Crystal	Case	Method	Remark	Fermi level above the amorphous InGaZn4O7 VBM at which charge states +2 and +1 have equal formation energy [eV]
N_i near the a-HfO2/a-InGaZn4O7 interface	0.6 Å into the amorphous HfO2 from interface 2, bonded to 3 O at charge +5, bonded to 1 Hf + 1 In + 1 O + 1 Zn at charge -1	TASK	one site in one model; a metastable level in HSE06; includes a wider rearrangement of the stack; its depth differs with its charge; the same calculation in HSE06 missed its lab check	1.07